[r²SCAN] ruthenium (space group P6_3/mmc, #194), pulled along [2-1-10] under a steady isostatic pressure of 8 GPa, otherwise free to deform, stress and strain zeroed after pressurization: length of the most stretched Ru–Ru bond at 12.5% tensile strain = 3.018 Å, length of the most stretched Ru–Ru bond at 13.8% tensile strain = 3.052 Å, length of the most stretched Ru–Ru bond at 15% tensile strain = 3.085 Å